DFT results

Compound; Space group; System; Functional; Result
Ir3CuAl6; P3m1; -; PBEsol; DOS within ~0.2 eV of EF 0.400 states/eV per atom
Ta₃C; Cmcm, #63; -; PBEsol; DOS within ~0.2 eV of EF 0.483 states/eV per atom
Ni₃AgSn₂Sb; Cm, #8; -; r²SCAN; DOS within ~0.2 eV of EF 0.430 states/eV per atom
V5MnSi2; P-4m2; -; PBEsol; DOS within ~0.2 eV of EF 0.698 states/eV per atom
ScAgZnAl; F-43m; -; HSE12; "DOS within ~0.2 eV of EF 0.240 states/eV per atom; mean magnitude of the group velocity on the Fermi surface 10.14 10⁵ m/s; polycrystalline shear modulus in the Voigt-Reuss-Hill approximation 39.46 GPa; Young's modulus (Voigt–Reuss–Hill average) 103.8 GPa; elastic stiffness coefficient c11 119.9 GPa; elastic stiffness coefficient c12 81.06 GPa"
MoReSe₄; -; 2D slab, uniaxial strain of -0.5% parallel to the shortest primitive vector; r2SCAN+SOC; DOS within ~0.2 eV of EF 0.496 states/eV per atom
MoCo; Pm-3m; on the lattice of TiCo; TPSS; "DOS within ~0.2 eV of EF 1.093 states/eV per atom; mean magnitude of the group velocity on the Fermi surface 4.237 10⁵ m/s; spin polarisation near the Fermi level -2.46 %; largest single-site spin moment (m_max) 1.566 μ_B"
Hf₃Ge₂; P4/mbm, #127; sheared by +4.5% between the [001] and [110] axes; MS1; DOS within ~0.2 eV of EF 0.699 states/eV per atom